* Ti (P6_3/mmc, #194), suspended (0001)-oriented film, 3.01 nm in thickness,, 13 atomic layers, 300 K, current along [1-100]: RPBE on rescaled r²SCAN geometries (remark: not checked against measurements; functionals differ widely on its moments) ballistic conductance divided by width (Gb/W) 23.3 G₀/nm, Sharvin conductance per unit area 0.593 ×10¹⁵ S/m², ballistic conductance per area normalized to the bulk value 0.987, ratio of electrical conductivity to that of the bulk for a common constant relaxation time 0.871, majority-spin fraction of the ballistic conductance 51 %
* TaC (Fm-3m, #225), suspended (110)-oriented film, 1.11 nm in thickness,, 7 atomic layers, 300 K, current along [1-10]: DFT-r2SCAN (remark: not checked against measurements) width-normalized ballistic conductance at ΔEF = -0.2 eV 8.40 G₀/nm, width-normalized ballistic conductance at ΔEF = -0.1 eV 8.45 G₀/nm, width-normalized ballistic conductance at ΔEF = +0.1 eV 8.94 G₀/nm, width-normalized ballistic conductance at ΔEF = +0.2 eV 8.76 G₀/nm
* Al3Hf (I4/mmm, #139), suspended (001)-oriented film, 1.11 nm in thickness,, D022 structure, 5 atomic layers, both faces Al-terminated, 300 K, current along [010]: PBEsol + non-self-consistent spin-orbit coupling on rescaled r²SCAN geometries (remark: not checked against measurements) ballistic conductance divided by width (Gb/W) 6.46 G₀/nm, Sharvin conductance per unit area 0.453 ×10¹⁵ S/m², ballistic conductance per area normalized to the bulk value 0.882, ratio of electrical conductivity to that of the bulk for a common constant relaxation time 0.674
* NbP (I41md), free-standing 1.09 nm thick (112) film, 10 atomic layers, unlike faces with the top one Nb-terminated, with 3.4 O atoms/nm² adsorbed in an ordered layer on the top face, 300 K, current along [1-10]: PBEsol on rescaled r²SCAN geometries (remark: not checked against measurements) ballistic conductance divided by width (Gb/W) 2.05 G₀/nm, Sharvin conductance per unit area 0.147 ×10¹⁵ S/m², ballistic conductance per area normalized to the bulk value 2.04, ratio of electrical conductivity to that of the bulk for a common constant relaxation time 0.663
* Ta2N (P-3m1, #164), suspended (0001)-oriented film, 0.98 nm in thickness,, 6 atomic layers, both faces Ta-terminated and cut 1.26 Å above the next N layer, 300 K, current along [1-100]: PBEsol + non-self-consistent spin-orbit coupling on rescaled r²SCAN geometries (remark: not checked against measurements) ballistic conductance divided by width (Gb/W) 7.82 G₀/nm, Sharvin conductance per unit area 0.621 ×10¹⁵ S/m², ballistic conductance per area normalized to the bulk value 0.942, ratio of electrical conductivity to that of the bulk for a common constant relaxation time 0.729
* AuAl2 (Fm-3m, #225), suspended (100)-oriented film, 1.7 nm in thickness,, 11 atomic layers, both faces Al-terminated, 300 K, current along [001]: RPBE on rescaled r²SCAN geometries (remark: not checked against measurements) ballistic conductance divided by width (Gb/W) 17.8 G₀/nm, Sharvin conductance per unit area 0.800 ×10¹⁵ S/m², ballistic conductance per area normalized to the bulk value 1.10, ratio of electrical conductivity to that of the bulk for a common constant relaxation time 0.836
* IrSi (Pnma), free-standing 1.26 nm thick (001) film, 16 atomic layers, both faces Si-terminated and cut 0.89 Å above the next Ir layer, 300 K, current along [100]: RPBE on rescaled r²SCAN geometries (remark: not checked against measurements) width-normalized ballistic conductance at ΔEF = -0.2 eV 3.87 G₀/nm, width-normalized ballistic conductance at ΔEF = -0.1 eV 3.42 G₀/nm, width-normalized ballistic conductance at ΔEF = +0.1 eV 3.46 G₀/nm, width-normalized ballistic conductance at ΔEF = +0.2 eV 3.42 G₀/nm
* Cu2Al3 (P-3m1, #164), suspended (10-10)-oriented film, 0.43 nm in thickness,, 4 atomic layers, both faces Al-terminated, 300 K, current along [1-210]: RPBE on rescaled r²SCAN geometries (remark: not checked against measurements) width-normalized ballistic conductance at ΔEF = -0.2 eV 6.80 G₀/nm, width-normalized ballistic conductance at ΔEF = -0.1 eV 6.76 G₀/nm, width-normalized ballistic conductance at ΔEF = +0.1 eV 6.20 G₀/nm, width-normalized ballistic conductance at ΔEF = +0.2 eV 5.16 G₀/nm